Relaxed structures from a DFT study of AlH3(N(CH3)3) adsorbed on Al/Sc-terminated Al3Sc(111) precovered with 2.5 Me-amd per nm²

They can include metastable forms and reference structures, such as a clean host or a free molecule. Learned potentials proposed many of the starting structures, and made any amorphous part.

A slab (Al85C23H57N11Sc28), relaxed in rev-vdW-DF2 with the first 56 atoms held:
204
Lattice="15.3199 0 0 -7.66 13.2674 0 0 0 27.5" pbc="T T F"
Sc 0 0 6
Al 7.66 0 6
Al 2.736 0.948 6
Al 10.396 0.948 6
Sc 5.471 1.895 6
Al 13.131 1.895 6
Al 0.547 2.843 6
Al 8.207 2.843 6
Al 3.283 3.791 6
Sc 10.943 3.791 6
Al -1.641 4.738 6
Al 6.019 4.738 6
Sc 1.094 5.686 6
Al 8.754 5.686 6
Al -3.83 6.634 6
Al 3.83 6.634 6
Al -1.094 7.581 6
Sc 6.566 7.581 6
Al 1.641 8.529 6
Al 9.301 8.529 6
Sc -3.283 9.477 6
Al 4.377 9.477 6
Al -0.547 10.424 6
Al 7.113 10.424 6
Al -5.471 11.372 6
Sc 2.189 11.372 6
Al -2.736 12.32 6
Al 4.924 12.32 6
Al 6.019 0.316 8.364
Al 13.678 0.316 8.364
Al 1.094 1.264 8.364
Sc 8.754 1.264 8.364
Al 3.83 2.211 8.364
Al 11.49 2.211 8.364
Sc -1.094 3.159 8.364
Al 6.566 3.159 8.364
Al 1.641 4.107 8.364
Al 9.301 4.107 8.364
Sc 4.377 5.054 8.364
Al 12.037 5.054 8.364
Al -0.547 6.002 8.364
Al 7.113 6.002 8.364
Al 2.189 6.95 8.364
Sc 9.848 6.95 8.364
Al -2.736 7.897 8.364
Al 4.924 7.897 8.364
Sc 0 8.845 8.364
Al 7.66 8.845 8.364
Al -4.924 9.793 8.364
Al 2.736 9.793 8.364
Al -2.189 10.74 8.364
Sc 5.471 10.74 8.364
Al 0.547 11.688 8.364
Al 8.207 11.688 8.364
Sc -4.377 12.636 8.364
Al 3.283 12.636 8.364
Al 4.324 0.62 10.713
Al -0.564 1.583 10.691
Al 7.096 1.568 10.693
Al 4.923 3.537 10.714
Al 12.54 3.464 10.711
Al 2.746 5.381 10.723
Sc -2.134 6.323 10.71
Al 8.173 7.271 10.747
Al -4.335 8.202 10.735
Sc 3.327 8.23 10.73
Al -1.638 9.172 10.737
Al 1.088 10.115 10.73
Al 3.799 11.092 10.745
Al 6.555 12.017 10.71
Al 1.593 12.946 10.746
Al -5.986 12.955 10.734
Sc 2.181 2.535 10.759
Al 9.8 2.476 10.822
Al -0.029 4.359 10.832
Sc 7.684 4.435 10.752
Al 10.384 5.427 10.793
Al 5.5 6.312 10.797
Al 0.551 7.316 10.794
Sc 8.75 10.096 10.8
Al -3.857 11.056 10.765
Sc -1.148 12.001 10.841
Sc 12.01 0.613 10.873
Al 6.014 9.226 10.883
Sc 5.426 1.903 12.939
Sc 0.039 0.041 12.973
Al 13.29 1.971 13.045
Al 3.846 6.515 13.045
Al -3.753 6.653 13.032
Al 9.408 8.314 13.02
Al 1.691 8.626 13.002
Al 7.637 0.107 13.124
Al 8.031 2.813 13.097
Al 3.431 3.823 13.069
Al -1.76 4.688 13.087
Sc 1.106 5.686 13.135
Al -0.523 10.27 13.098
Al -5.454 11.48 13.118
Sc 10.851 3.808 13.15
Sc -3.277 9.499 13.239
Al 4.375 9.622 13.177
Sc 2.159 11.432 13.234
Al 2.747 0.975 13.27
Al 10.3 0.966 13.285
Al 6.003 4.766 13.274
Al -1.072 7.592 13.282
Sc 6.542 7.678 13.266
Al 7.11 10.575 13.259
Al 0.554 2.793 13.359
Al 8.65 5.705 13.377
Al 4.96 12.339 13.48
Al -2.753 12.384 13.505
N 10.392 2.306 14.708
N 0.6 4.211 14.703
N -0.243 6.533 14.705
C 9.169 3.167 14.811
N 9.529 4.619 14.757
C -0.618 5.085 14.79
N 4.934 8.76 14.96
N 7.171 9.409 14.963
H 2.886 8.347 15.17
H 9.172 10.035 15.17
N -3.155 9.906 15.44
N 2.611 11.608 15.416
N -2.605 12.158 15.446
N 4.814 12.319 15.444
H 5.69 0.877 15.533
H -3.395 7.829 15.527
H 0.55 11.215 15.487
C 6.103 8.892 15.619
H 6.703 13.214 15.56
H 12.094 1.563 15.687
H 2.197 3.277 15.685
H 0.359 8.276 15.713
H 10.135 6.348 15.777
C 3.802 8.283 15.773
C 8.386 9.566 15.778
C 11.139 2.048 15.942
C 1.348 3.935 15.937
C 0.208 7.205 15.933
H 8.013 1.738 15.954
C 8.295 2.802 16.004
H 7.376 3.408 15.989
H -1.779 3.696 15.974
C -1.491 4.758 15.998
C 9.847 5.311 16.012
H -2.407 5.369 15.982
H 3.922 7.238 16.099
H 8.775 8.595 16.127
C -2.894 11.026 16.111
C 3.717 11.9 16.099
C 5.315 0.099 16.22
C -3.325 8.68 16.222
C 1.404 11.296 16.182
C 5.988 12.696 16.222
H 1.162 6.808 16.322
H 1.761 4.841 16.41
H 11.374 2.97 16.496
H 10.589 1.37 16.624
H 10.683 4.855 16.567
H 8.203 10.219 16.649
H 4.404 0.498 16.705
H 0.733 3.408 16.69
H 4.56 4.463 16.683
H 8.971 5.355 16.691
H -0.54 7.133 16.742
H 3.656 8.923 16.659
H 1.47 10.332 16.721
H 6.518 11.827 16.655
H -4.251 8.682 16.827
H -2.469 8.481 16.891
H 1.149 12.092 16.907
H 13.409 0.13 17.041
H 5.42 2.92 16.97
H 8.813 2.975 16.968
H -0.971 4.944 16.956
H -1.566 13.219 16.99
C 6.246 8.467 17.059
H 7.169 7.889 17.201
H 3.688 3.083 17.416
C 4.652 3.605 17.363
H 5.403 7.867 17.412
C -2.896 11.06 17.623
C 3.764 11.781 17.606
H 6.324 9.355 17.711
H 6.251 5.602 17.935
H 4.743 11.418 17.944
H -1.862 11.07 18.01
H 2.996 11.1 17.989
H -3.388 11.969 17.993
H -3.405 10.195 18.057
H 3.605 12.765 18.08
H 3.629 6.523 18.338
H 7.125 4.099 18.365
N 5.022 4.075 18.722
C 6.32 4.788 18.668
H 5.902 2.21 19.261
H 2.277 4.383 19.383
Al 3.569 5.34 19.435
C 5.135 2.911 19.632
H 4.165 2.399 19.684
H 6.544 5.208 19.658
H 5.409 3.261 20.636
H 4.181 5.695 20.881

A slab (Al85C23H57N11Sc28), relaxed in rev-vdW-DF2 with the first 56 atoms held:
204
Lattice="15.3199 0 0 -7.66 13.2674 0 0 0 32.5" pbc="T T F"
Sc 0 0 6
Al 7.66 0 6
Al 2.736 0.948 6
Al 10.396 0.948 6
Sc 5.471 1.895 6
Al 13.131 1.895 6
Al 0.547 2.843 6
Al 8.207 2.843 6
Al 3.283 3.791 6
Sc 10.943 3.791 6
Al -1.641 4.738 6
Al 6.019 4.738 6
Sc 1.094 5.686 6
Al 8.754 5.686 6
Al -3.83 6.634 6
Al 3.83 6.634 6
Al -1.094 7.581 6
Sc 6.566 7.581 6
Al 1.641 8.529 6
Al 9.301 8.529 6
Sc -3.283 9.477 6
Al 4.377 9.477 6
Al -0.547 10.424 6
Al 7.113 10.424 6
Al -5.471 11.372 6
Sc 2.189 11.372 6
Al -2.736 12.32 6
Al 4.924 12.32 6
Al 6.019 0.316 8.364
Al 13.678 0.316 8.364
Al 1.094 1.264 8.364
Sc 8.754 1.264 8.364
Al 3.83 2.211 8.364
Al 11.49 2.211 8.364
Sc -1.094 3.159 8.364
Al 6.566 3.159 8.364
Al 1.641 4.107 8.364
Al 9.301 4.107 8.364
Sc 4.377 5.054 8.364
Al 12.037 5.054 8.364
Al -0.547 6.002 8.364
Al 7.113 6.002 8.364
Al 2.189 6.95 8.364
Sc 9.848 6.95 8.364
Al -2.736 7.897 8.364
Al 4.924 7.897 8.364
Sc 0 8.845 8.364
Al 7.66 8.845 8.364
Al -4.924 9.793 8.364
Al 2.736 9.793 8.364
Al -2.189 10.74 8.364
Sc 5.471 10.74 8.364
Al 0.547 11.688 8.364
Al 8.207 11.688 8.364
Sc -4.377 12.636 8.364
Al 3.283 12.636 8.364
Al 4.325 0.622 10.712
Al -0.564 1.584 10.693
Al 7.096 1.569 10.692
Al 4.924 3.538 10.712
Al 12.54 3.463 10.715
Al 2.745 5.382 10.721
Sc -2.133 6.321 10.713
Al 8.177 7.271 10.745
Al -4.334 8.202 10.738
Sc 3.326 8.232 10.724
Al -1.639 9.172 10.738
Al 1.088 10.114 10.734
Al 3.799 11.091 10.745
Al 6.555 12.017 10.709
Al 1.593 12.945 10.746
Al -5.986 12.956 10.734
Sc 2.181 2.537 10.758
Al 9.799 2.476 10.827
Al -0.029 4.358 10.834
Sc 7.685 4.436 10.752
Al 10.385 5.427 10.798
Al 5.5 6.313 10.79
Al 0.551 7.318 10.796
Sc 8.75 10.097 10.8
Al -3.857 11.057 10.768
Sc -1.148 12.001 10.841
Sc 12.01 0.612 10.878
Al 6.012 9.228 10.88
Sc 5.425 1.906 12.938
Sc 0.038 0.039 12.973
Al 3.846 6.523 13.035
Al -3.751 6.653 13.039
Al 9.41 8.317 13.023
Al 1.7 8.622 13.013
Al 7.638 0.106 13.121
Al 13.292 1.971 13.05
Al 8.029 2.813 13.102
Al 3.433 3.829 13.064
Al -1.755 4.683 13.094
Sc 1.108 5.687 13.135
Al -0.518 10.268 13.098
Al -5.455 11.479 13.116
Sc 10.849 3.807 13.159
Sc 6.547 7.673 13.246
Sc -3.276 9.501 13.248
Al 4.379 9.616 13.188
Sc 2.163 11.429 13.232
Al 2.745 0.973 13.26
Al 10.294 0.967 13.292
Al 6.001 4.769 13.267
Al -1.073 7.589 13.282
Al 7.11 10.572 13.271
Al 0.56 2.792 13.366
Al 8.651 5.707 13.38
Al 4.96 12.337 13.48
Al -2.756 12.389 13.492
N 10.378 2.307 14.716
N 0.617 4.213 14.713
N -0.244 6.53 14.709
C 9.154 3.171 14.821
N 9.523 4.621 14.762
C -0.607 5.08 14.798
N 4.952 8.74 14.967
N 7.187 9.407 14.968
H 9.141 10.154 15.217
H 2.899 8.432 15.253
N -3.143 9.937 15.443
N 2.609 11.607 15.419
N -2.597 12.19 15.432
N 4.813 12.316 15.444
H 5.679 0.92 15.503
H -3.434 7.866 15.54
H 0.546 11.23 15.497
C 6.143 8.821 15.6
H 6.703 13.209 15.563
H 12.086 1.565 15.684
H 2.25 3.331 15.707
H 0.319 8.287 15.715
H 10.133 6.351 15.779
C 3.837 8.255 15.795
C 8.404 9.567 15.783
C 11.134 2.051 15.945
C 0.199 7.212 15.933
H 8.013 1.74 15.973
C 8.283 2.807 16.019
H 7.353 3.398 16.017
H -1.767 3.685 15.976
C 1.362 3.938 15.951
C -1.481 4.747 16.003
C 9.844 5.314 16.016
H -2.399 5.357 15.988
H 3.903 7.173 16.007
H 8.871 8.598 16.025
C -2.869 11.06 16.105
C 3.718 11.895 16.099
C 5.327 0.138 16.195
C -3.319 8.716 16.231
C 1.402 11.301 16.188
C 5.99 12.685 16.223
H 1.169 6.841 16.309
H 11.373 2.975 16.495
H 1.721 4.854 16.45
H 10.587 1.377 16.633
H 10.684 4.859 16.566
H 6.521 11.812 16.647
H 4.425 0.529 16.701
H 0.758 3.363 16.679
H 8.972 5.357 16.697
H 3.783 8.815 16.744
H 8.188 10.114 16.717
H 1.463 10.333 16.722
H -0.539 7.118 16.75
H 6.125 0.003 16.946
H -2.448 8.494 16.873
H -4.223 8.742 16.869
H 1.156 12.095 16.919
H 13.413 0.114 17.047
H 8.802 2.986 16.98
H -0.964 4.933 16.964
C 6.303 8.255 16.99
H 5.658 7.382 17.136
H 7.335 7.948 17.184
C -2.836 11.103 17.616
C 3.771 11.763 17.605
H 6.028 9.009 17.75
H 4.751 11.388 17.931
H 2.997 11.088 17.985
H -1.799 11.21 17.977
H -3.393 11.973 17.991
H -3.255 10.199 18.068
H 3.626 12.744 18.089
H -5.6 11.048 20.273
H -3.767 9.037 20.639
Al -4.227 10.547 20.949
H -3.069 11.639 21.179
H 8.529 9.699 22.331
H 9.713 8.384 22.567
H -6.161 11.988 22.776
N -4.861 10.33 22.907
C 9.356 9.345 22.958
H -3.375 8.893 23.338
H -4.51 12.366 23.339
C -5.331 11.642 23.405
C -3.724 9.858 23.728
H -2.906 10.585 23.66
H 9.003 9.213 23.996
H -5.67 11.559 24.452
H -4.03 9.742 24.782

A slab (Al85C23H57N11Sc28), relaxed in rev-vdW-DF2 with the first 56 atoms held:
204
Lattice="15.3199 0 0 -7.66 13.2674 0 0 0 32.5" pbc="T T F"
Sc 0 0 6
Al 7.66 0 6
Al 2.736 0.948 6
Al 10.396 0.948 6
Sc 5.471 1.895 6
Al 13.131 1.895 6
Al 0.547 2.843 6
Al 8.207 2.843 6
Al 3.283 3.791 6
Sc 10.943 3.791 6
Al -1.641 4.738 6
Al 6.019 4.738 6
Sc 1.094 5.686 6
Al 8.754 5.686 6
Al -3.83 6.634 6
Al 3.83 6.634 6
Al -1.094 7.581 6
Sc 6.566 7.581 6
Al 1.641 8.529 6
Al 9.301 8.529 6
Sc -3.283 9.477 6
Al 4.377 9.477 6
Al -0.547 10.424 6
Al 7.113 10.424 6
Al -5.471 11.372 6
Sc 2.189 11.372 6
Al -2.736 12.32 6
Al 4.924 12.32 6
Al 6.019 0.316 8.364
Al 13.678 0.316 8.364
Al 1.094 1.264 8.364
Sc 8.754 1.264 8.364
Al 3.83 2.211 8.364
Al 11.49 2.211 8.364
Sc -1.094 3.159 8.364
Al 6.566 3.159 8.364
Al 1.641 4.107 8.364
Al 9.301 4.107 8.364
Sc 4.377 5.054 8.364
Al 12.037 5.054 8.364
Al -0.547 6.002 8.364
Al 7.113 6.002 8.364
Al 2.189 6.95 8.364
Sc 9.848 6.95 8.364
Al -2.736 7.897 8.364
Al 4.924 7.897 8.364
Sc 0 8.845 8.364
Al 7.66 8.845 8.364
Al -4.924 9.793 8.364
Al 2.736 9.793 8.364
Al -2.189 10.74 8.364
Sc 5.471 10.74 8.364
Al 0.547 11.688 8.364
Al 8.207 11.688 8.364
Sc -4.377 12.636 8.364
Al 3.283 12.636 8.364
Al 4.323 0.621 10.712
Al -0.565 1.582 10.693
Al 7.095 1.568 10.693
Al 4.923 3.536 10.713
Al 12.539 3.463 10.715
Al 2.746 5.382 10.722
Sc -2.133 6.32 10.714
Al 8.175 7.27 10.745
Al -4.335 8.201 10.736
Sc 3.328 8.232 10.726
Al -1.638 9.171 10.737
Al 1.089 10.113 10.734
Al 3.798 11.092 10.746
Al 6.555 12.017 10.71
Al 1.593 12.945 10.747
Al -5.987 12.955 10.735
Sc 2.18 2.536 10.758
Al 9.798 2.474 10.826
Al -0.031 4.357 10.835
Sc 7.683 4.434 10.752
Al 10.384 5.426 10.797
Al 5.499 6.311 10.792
Al 0.551 7.317 10.795
Sc 8.749 10.095 10.8
Al -3.858 11.057 10.767
Sc -1.149 12 10.843
Sc 12.009 0.611 10.878
Al 6.014 9.226 10.879
Sc 5.424 1.903 12.94
Sc 0.036 0.039 12.975
Al 3.842 6.52 13.04
Al -3.753 6.651 13.037
Al 9.409 8.314 13.022
Al 1.697 8.62 13.011
Al 7.637 0.105 13.12
Al 13.291 1.969 13.053
Al 8.027 2.812 13.102
Al 3.43 3.826 13.065
Al -1.758 4.681 13.097
Sc 1.106 5.684 13.133
Al -0.52 10.266 13.098
Al -5.455 11.478 13.118
Sc 10.846 3.806 13.158
Sc -3.276 9.499 13.241
Al 4.378 9.619 13.185
Sc 2.159 11.428 13.236
Al 2.744 0.972 13.263
Al 10.295 0.965 13.293
Al 5.999 4.767 13.267
Al -1.073 7.587 13.277
Sc 6.544 7.674 13.25
Al 7.109 10.572 13.272
Al 0.558 2.792 13.367
Al 8.649 5.705 13.377
Al 4.957 12.337 13.493
Al -2.757 12.384 13.501
N 10.378 2.307 14.714
N 0.616 4.214 14.715
N -0.251 6.529 14.707
C 9.153 3.17 14.819
N 9.521 4.621 14.759
C -0.611 5.079 14.801
N 4.948 8.74 14.964
N 7.184 9.397 14.97
H 2.892 8.425 15.237
H 9.149 10.116 15.204
N -3.139 9.921 15.44
N 2.594 11.606 15.427
N -2.595 12.175 15.441
H 5.703 0.897 15.517
H -3.394 7.845 15.529
H 0.533 11.217 15.494
N 4.801 12.31 15.457
C 6.133 8.829 15.607
H 6.71 13.161 15.578
H 12.086 1.567 15.687
H 2.242 3.321 15.708
H 0.33 8.282 15.71
H 10.125 6.354 15.774
C 3.827 8.272 15.793
C 8.401 9.557 15.783
C 11.132 2.052 15.946
C 0.218 7.204 15.921
H 8.019 1.737 15.975
C 8.284 2.805 16.018
H 7.352 3.393 16.016
H -1.766 3.686 15.987
C 1.36 3.936 15.953
C -1.479 4.748 16.01
C 9.84 5.316 16.013
H -2.397 5.358 15.998
H 3.899 7.198 16.041
H 8.851 8.585 16.049
C -2.866 11.041 16.108
C 3.7 11.9 16.111
C 5.342 0.118 16.208
C -3.3 8.695 16.223
C 1.384 11.301 16.191
C 5.976 12.673 16.242
H 1.2 6.832 16.268
H 1.731 4.85 16.449
H 11.368 2.976 16.496
H 10.584 1.378 16.632
H 10.683 4.864 16.563
H 4.444 0.519 16.714
H 0.754 3.37 16.684
H 8.969 5.354 16.695
H 3.761 8.865 16.721
H 8.192 10.13 16.702
H 1.448 10.337 16.734
H 6.478 11.8 16.697
H -0.499 7.1 16.758
H -2.429 8.487 16.871
H -4.21 8.702 16.853
H 1.128 12.1 16.913
H 13.404 0.127 17.045
H 8.803 2.989 16.978
H -0.959 4.934 16.969
C 6.276 8.289 17.01
H -1.521 13.239 16.959
H 5.642 7.409 17.161
H 7.307 8.001 17.232
C -2.831 11.069 17.62
C 3.75 11.786 17.618
H 5.973 9.049 17.752
H -1.786 11.063 17.978
H 2.936 11.172 18.016
H 4.702 11.351 17.952
H -3.297 11.984 18.008
H -3.342 10.21 18.064
H 3.675 12.78 18.091
H 1.49 7.795 18.412
H 2.802 8.907 18.942
H 2.977 7.146 19.189
C 2.263 7.98 19.178
H -0.119 9.051 19.765
H 0.156 6.63 20.143
H 1.209 10.162 20.255
N 1.645 8.112 20.517
C 0.679 9.234 20.507
H 1.679 6.032 20.886
C 0.951 6.853 20.875
H 3.713 9.868 21.277
H 0.236 9.338 21.505
H 4.028 7.187 21.727
H 0.513 6.956 21.875
Al 3.127 8.506 21.912
H 2.237 8.634 23.243

A slab (Al84C20H45N10Sc28), relaxed in rev-vdW-DF2 with the first 56 atoms held:
187
Lattice="15.3199 0 0 -7.66 13.2674 0 0 0 27.5" pbc="T T F"
Sc 0 0 6
Al 7.66 0 6
Al 2.736 0.948 6
Al 10.396 0.948 6
Sc 5.471 1.895 6
Al 13.131 1.895 6
Al 0.547 2.843 6
Al 8.207 2.843 6
Al 3.283 3.791 6
Sc 10.943 3.791 6
Al -1.641 4.738 6
Al 6.019 4.738 6
Sc 1.094 5.686 6
Al 8.754 5.686 6
Al -3.83 6.634 6
Al 3.83 6.634 6
Al -1.094 7.581 6
Sc 6.566 7.581 6
Al 1.641 8.529 6
Al 9.301 8.529 6
Sc -3.283 9.477 6
Al 4.377 9.477 6
Al -0.547 10.424 6
Al 7.113 10.424 6
Al -5.471 11.372 6
Sc 2.189 11.372 6
Al -2.736 12.32 6
Al 4.924 12.32 6
Al 6.019 0.316 8.364
Al 13.678 0.316 8.364
Al 1.094 1.264 8.364
Sc 8.754 1.264 8.364
Al 3.83 2.211 8.364
Al 11.49 2.211 8.364
Sc -1.094 3.159 8.364
Al 6.566 3.159 8.364
Al 1.641 4.107 8.364
Al 9.301 4.107 8.364
Sc 4.377 5.054 8.364
Al 12.037 5.054 8.364
Al -0.547 6.002 8.364
Al 7.113 6.002 8.364
Al 2.189 6.95 8.364
Sc 9.848 6.95 8.364
Al -2.736 7.897 8.364
Al 4.924 7.897 8.364
Sc 0 8.845 8.364
Al 7.66 8.845 8.364
Al -4.924 9.793 8.364
Al 2.736 9.793 8.364
Al -2.189 10.74 8.364
Sc 5.471 10.74 8.364
Al 0.547 11.688 8.364
Al 8.207 11.688 8.364
Sc -4.377 12.636 8.364
Al 3.283 12.636 8.364
Sc 12.039 0.626 10.729
Al 4.896 3.459 10.734
Al -0.049 4.392 10.693
Sc 7.639 4.444 10.738
Al 2.728 5.37 10.683
Al 10.4 5.354 10.699
Sc -2.189 6.316 10.742
Al 0.539 7.298 10.677
Al 8.168 7.262 10.693
Al -1.642 9.185 10.734
Sc 8.806 10.109 10.706
Al -6.026 12.951 10.746
Al 4.381 0.639 10.76
Al -0.571 1.577 10.799
Al 7.12 1.614 10.789
Al 9.807 2.5 10.765
Al 12.61 3.468 10.768
Al 5.402 6.272 10.828
Al -4.392 8.146 10.811
Al 6.004 9.202 10.798
Al 1.087 10.123 10.787
Al -3.839 11.102 10.815
Al 3.829 11.076 10.774
Sc -1.101 12.038 10.784
Al 6.588 11.995 10.774
Al 1.636 12.983 10.768
Sc 2.154 2.499 10.87
Sc 3.268 8.251 10.856
Sc 1.052 5.661 12.898
Sc 10.96 3.785 13.035
Al 8.906 5.718 13.004
Al -0.945 7.59 12.995
Al 9.202 8.448 13.018
Al -0.501 10.329 13.046
Al 7.176 10.451 13.031
Al 7.789 0.125 13.117
Al 2.835 0.706 13.111
Al 3.299 3.9 13.053
Sc 6.519 7.557 13.14
Sc -3.272 9.459 13.146
Al 4.992 12.242 13.14
Al 10.393 1.032 13.192
Sc 5.464 1.905 13.249
Al 13.123 1.912 13.209
Al -1.634 4.718 13.245
Al 3.658 6.566 13.166
Sc 0.03 0.016 13.273
Al 8.208 2.89 13.252
Al 6.005 4.708 13.27
Al 11.521 6.545 13.33
Al 4.44 9.506 13.315
Al -5.479 11.33 13.281
Sc 2.233 11.385 13.282
Al 0.554 2.884 13.458
Al -2.439 12.298 13.516
Al 1.557 8.48 13.561
N 6.086 6.061 14.694
N -3.772 7.961 14.678
C -5.013 8.794 14.746
N -4.683 10.26 14.731
C 4.856 6.924 14.827
N 5.202 8.382 14.754
N 0.109 0.515 15.447
N 5.169 1.476 15.422
N 0.724 2.741 15.4
H 1.502 4.679 15.447
N -1.924 12.501 15.424
H 4.36 3.404 15.499
N 1.435 8.756 15.515
H -1.325 10.497 15.544
N 2.311 10.9 15.458
H 3.126 12.833 15.49
H 0.283 7.018 15.615
H 7.36 11.736 15.564
H 7.749 5.191 15.651
H -2.15 7.108 15.702
H 9.181 7.309 15.823
H 5.826 10.107 15.778
C 6.84 5.756 15.917
C -3.031 7.733 15.923
C 9.401 8.383 15.901
H 8.452 8.939 15.868
H -4.407 11.998 15.887
H 3.722 5.514 16.024
C 5.538 9.068 16.008
C -4.614 10.929 16.038
C 5.517 0.381 16.093
C 0.357 1.649 16.093
C 0.997 3.973 16.131
C 4.043 6.566 16.063
H 3.154 7.203 16.11
C 4.69 2.62 16.198
C 1.889 9.847 16.155
C -1.297 11.408 16.163
C 2.853 12.038 16.202
C 7.378 12.614 16.231
C 0.709 7.762 16.305
H -2.666 8.67 16.379
H -0.234 11.622 16.373
H 0.077 4.463 16.501
H 7.158 6.661 16.458
H 6.378 8.601 16.549
H 6.258 5.131 16.619
H -5.571 10.85 16.581
H -3.637 7.194 16.675
H 4.675 9.108 16.698
H -3.827 10.514 16.69
H 6.363 12.713 16.661
H 3.821 2.362 16.832
H 5.477 3.066 16.831
H 3.773 11.783 16.76
H -0.131 8.212 16.864
H 9.866 8.562 16.889
H 2.118 12.477 16.902
H 1.684 3.82 16.981
H 4.618 6.711 16.998
H 1.347 7.221 17.028
H 8.091 12.384 17.043
H -1.806 11.185 17.116
C 5.69 0.386 17.594
C 0.227 1.755 17.595
C 1.887 9.847 17.668
H 6.713 0.074 17.856
H -0.28 2.689 17.874
H -0.335 0.921 18.023
H 5.516 1.371 18.032
H 1.223 1.774 18.071
H 2.194 8.869 18.06
H 0.87 10.042 18.051
H 2.551 10.61 18.083
H -2.656 12.935 18.072
